Simulation summary

zinc-blende CdTe [F-43m], In on Cd's site, charge +1, atom: Cd with 4 Te at 2.83 to 2.89 Å, 4.7 Å from the defect by DFT (r2SCAN) => net Bader charge on Cd in the ground state 0.60 e, shift in the QTAIM atomic charge of Cd from its value in the defect-free crystal 0.00 e